Computed values

HSE06+SOC run on junction between GaP0.8125Sb0.1875 and Al0.875Ga0.125As0.75P0.25, (001) orientation, at the in-plane lattice constant of GaAs finished: conduction band discontinuity ΔEc (positive if higher in Al0.875Ga0.125As0.75P0.25) = -0.131 eV, valence band discontinuity ΔEv (positive if higher in GaP0.8125Sb0.1875) = 0.600 eV, calculated energy gap of GaP0.8125Sb0.1875 = 1.46 eV, calculated energy gap of Al0.875Ga0.125As0.75P0.25 = 1.93 eV
r2SCAN+rVV10 run on rhombohedral GaF3(10-14)/cubic Sc2O3(110) finished: work of separation per unit area = 2.04 J/m^2, shortest interatomic distance across the interface = 1.88 angstrom, interface dipole (ID) = 4.24 eV
r2SCAN+rVV10 run on cubic Nb3Al2C(100)/tetragonal Zr9S2(001) finished: work of separation per unit area = 4.27 J/m^2, shortest interatomic distance across the interface = 2.18 angstrom, contact potential Vc = 0.457 eV
r2SCAN+rVV10 run on cubic Yb(100)/tetragonal Ti3Ge(100) finished: work of separation per unit area = 2.39 J/m^2, shortest interatomic distance across the interface = 2.97 angstrom, contact potential Vc = -0.792 eV